Calculated properties

Compound & Space group & System & Theory & Result \\
\hline
TlCsP$_2$S$_6$ & No. 44 & temperature: 300 & self-consistent phonons (a learned potential corrected by r²SCAN, on DFT's structure as the potential relaxed it when warm) & lowest static mode wavenumber in the superlattice at 300 K from SCPH using an r2SCAN-corrected machine-learned force field 8 cm⁻¹; static-limit frequency of the lowest-lying mode that doubles the unit cell, from SCPH at 300 K with a machine-learned potential corrected to the r2SCAN level 8 cm⁻¹; static SCPH frequency of the lowest zone-center optical mode at 300 K using an r2SCAN-corrected MLIP 23 cm⁻¹; static frequency of the softest zone-centre optic mode, when that mode is polar, from SCPH at 300 K using an r²SCAN-corrected interatomic potential 23 cm⁻¹; anharmonicity score σ^A at 300 K from SCPH using an r2SCAN-corrected MLIP 0.25; F$_{vib}$(300 K, SCPH, r2SCAN-corrected MLIP) -23.2 meV atom⁻¹ \\
Sc3Sb2Te & P63/mmc & temperature: 300 & self-consistent phonons (a learned potential corrected by r²SCAN+rVV10, on DFT's structure as the potential relaxed it when warm) & lowest static mode wavenumber in the superlattice at 300 K from SCPH using an r2SCAN-corrected machine-learned force field 26 cm⁻¹; static-limit frequency of the lowest-lying mode that doubles the unit cell, from SCPH at 300 K with a machine-learned potential corrected to the r2SCAN level 26 cm⁻¹; static SCPH frequency of the lowest zone-center optical mode at 300 K using an r2SCAN-corrected MLIP 49 cm⁻¹; anharmonicity measure σ including zero-point motion at 300 K from SCPH with an r2SCAN-corrected potential 0.19; mean atomic volume at 300 K by SCPH with an r²SCAN-corrected machine-learned force field 25.49 Å^3/atom; F$_{vib}$(300 K, SCPH, r2SCAN-corrected MLIP) -28.9 meV atom⁻¹ \\